crystal  symmetry  method  N(E) within ~0.2 eV of EF [states/eV per atom]
HgPb2SeTe2  Imm2  DFT-LDA  0.327